Computed values

Al/Cu(111) (single adatom, B step, triangular microfacet) | transition-state theory on PBEsol with r²SCAN+rVV10's prefactor (remark: the same calculation in r2SCAN+rVV10 missed its lab check on barriers; the adatom is metastable, as it's lower once it enters or rearranges the surface; only a scale, as the barrier is under 3 kT) | per-path rate constant for adatom hopping on the terrace at 25 °C 4.7e+11 s⁻¹ | per-path rate constant for adatom hopping on the terrace at 100 °C 6.7e+11 s⁻¹ | per-path rate constant for adatom hopping on the terrace at 250 °C 9.9e+11 s⁻¹ | per-path rate constant for adatom hopping on the terrace at 400 °C 1.2e+12 s⁻¹